With GGA-PBEsol, we obtain for TiO2(B) (space group C2/m) (+1.5% uniaxial strain along [001], other dimensions held) a static dielectric constant of 32.6. Measurements on unstrained TiO2 (rutile, P42/mnm) find a static permittivity of 100 (ceramic).